a regular Si-O bond near the interface of amorphous HfO2 on amorphous SiO2, 1.3 Å into the amorphous SiO2 from interface 1, total charge 0, reaction: among the atoms of Si-O + HCl, a step that breaks Cl-H and forms O-H and Si-Cl
functional: DFT (r2SCAN)
remark: one path at one site in one model; not checked against measurements
energy of the initial state relative to the neutral site alone and HCl in the gas: 0.44 eV
energy of the final state relative to the neutral site alone and HCl in the gas: 2.98 eV